Simulation summary

Within DFT (r2SCAN), the (001) surface of marcasite-type RuP2 is found to have a surface energy per unit area of 1.84 J/m².

The (110) surface of tetragonal Ga2 Th1 (No. 141) was studied in DFT (r2SCAN), where its surface energy per unit area equals 1.33 J/m².

Within r²SCAN+rVV10, the (10-11) surface of rhombohedral In2 Se6 Zn3 (No. 146) (remark: may be polar) is found to have a surface energy per unit area of 0.62 J/m².

Within DFT (r2SCAN), the (01-12) surface of trigonal Al1 Fe4 Ge1 (No. 156) is found to have a surface energy per unit area of 1.59 J/m².

The (10-10) surface of hexagonal Mo1 N2 Ti1 (No. 194) was studied in DFT (r2SCAN), where its surface energy per unit area equals 2.10 J/m².

Within DFT (r2SCAN), the (201) surface of orthorhombic Ca1 O3 Ru1 (No. 62) is found to have a surface energy per unit area of 1.38 J/m².

The (110) surface of LaMg4Cu2 (P42/mnm) was studied in DFT (r2SCAN), where its surface energy per unit area equals 0.94 J/m².

Within DFT (r2SCAN), the (010) surface of wurtz-stannite Ag2HgGeS4 is found to have a surface energy per unit area of 0.20 J/m².